Simulation summary

HLE16 run on AuZrPO₅ (C2/c, no. 15) finished: mean electronic relative permittivity = 3.659, long-wavelength refractive index (mean over directions) = 1.913
r²SCAN run on VTiCN (R3̄m, no. 166) finished: energy of formation = -1.21 eV per atom